Computed values

Crystal	Symmetry	Case	Functional	Remark	Energy of formation [eV]
MgCu2SbS4	I-42m	neutral Mg vacancy, 32-atom cell, from the pure elements	HSE06	doubtful: it includes the strain energy of another functional's geometry	2.19
In5GaTe4Se2	P3m1	neutral Se vacancy (next to 6 In), 36-atom cell, from the pure elements	LDA	doubtful: it includes the strain energy of another functional's geometry	1.69
indium aluminum phosphide InAl₆P₇	I4̄m2	neutral interstitial In (Inᵢ), 28-atom cell, from the pure elements	AM05	doubtful: it includes the strain energy of another functional's geometry	3.69
intermetallic ScHfRhZn	F4̄3m	neutral Rh vacancy (V_Rh), 32-atom cell, from the pure elements	r²SCAN-L	doubtful: it includes the strain energy of another functional's geometry	2.85
indium aluminum phosphide InAl₅P₆	C222	neutral Al vacancy (V_Al) (site 3 of 3), 24-atom cell, from the pure elements	PBEsol	doubtful	4.87
intermetallic RhPd₄	R3̄m	neutral interstitial N (Nᵢ), 35-atom cell, Pd-rich	PBEsol	-	0.97
As1 Ba2 Ge1 N1	P2₁/m	neutral interstitial H (Hᵢ), 40-atom cell, from the pure elements	N12	doubtful: it includes the strain energy of another functional's geometry	0.00
gallium aluminum antimonide Ga₅AlSb₆	Pm	neutral interstitial Al (Alᵢ), 24-atom cell, from the pure elements	r²SCAN+SOC	doubtful: it includes the strain energy of another functional's geometry	1.96
Cs1 F1 H1	C2/m	neutral H vacancy (V_H), 24-atom cell, from the pure elements	r2SCAN	-	2.29
titanium vanadium silicide TiV₂Si₆	C222	neutral Si vacancy (Vac_Si) (next to 5 Si, 1 Ti and 4 V), 36-atom cell, from the pure elements	r2SCAN	-	2.66
cesium rubidium fluoride CsRb₄F₅	C2/m	neutral Cs-on-Rb antisite defect (Cs_Rb) (site 2 of 2), 30-atom cell, from the pure elements	HSE06	-	0.09
zirconium palladium antimonide Zr₂PdSb₃	P4̄m2	neutral Sb vacancy (V_Sb) (5-fold site), 24-atom cell, from the pure elements	PET-OMAD-S (machine-learned potential)	-	2.60
InSbSTe2	P1	neutral Te vacancy (site 2 of 4), 30-atom cell, from the pure elements	rVV10	-	0.70
CaMn4Al8	I4/mmm	neutral Al-on-Mn antisite, 26-atom cell, from the pure elements	MACE-MPA-0 (machine-learned potential)	not the ground state	0.20
Ge2 Si1 Sn1	C222	neutral Si vacancy (V_Si) (site 1 of 2), 24-atom cell, from the pure elements	r2SCAN	-	2.67
Mg3Y3CuSi2	P-62m	neutral Mg-on-Si antisite, 27-atom cell, from the pure elements	HSE06	doubtful: it includes the strain energy of another functional's geometry	2.70
LaPd6In	P4/mmm	neutral Pd vacancy (next to 4 La and 8 Pd), 32-atom cell, from the pure elements	r2SCAN	-	1.11
S3 Sn2 Te1	P3m1	neutral interstitial Sn (Snᵢ), 24-atom cell, from the pure elements	LDA	-	0.14
potassium titanium ruthenium oxide K₂TiRuO₆	Fm3̄m	neutral Ru-on-Ti antisite defect (Ru_Ti), 40-atom cell, from the pure elements	r2SCAN	-	6.53
chromium diboride (CrB₂)	P6₃/mmc	neutral interstitial B (Bᵢ), 48-atom cell, Cr-rich	MACE-MPA-0 (machine-learned potential)	-	1.54
intermetallic La₅Ru₂Zn	Fmmm	neutral interstitial N (Nᵢ), 32-atom cell, from the pure elements	MACE-MPA-0 (machine-learned potential)	-	-1.68
intermetallic Pd₃In	P6₃/mmc	neutral In-on-Pd antisite defect (In_Pd), 24-atom cell, Pd-rich	MS-B86bl	doubtful: it includes the strain energy of another functional's geometry	0.75
zirconium zinc nitride Zr₃ZnN	Cmcm	neutral Zr vacancy (V_Zr) (14-fold site), 30-atom cell, from the pure elements	LDA	doubtful: it includes the strain energy of another functional's geometry	4.27
Zr3PbO8	I-42m	neutral O vacancy (4-fold site), 24-atom cell, from the pure elements	r2SCAN	-	1.80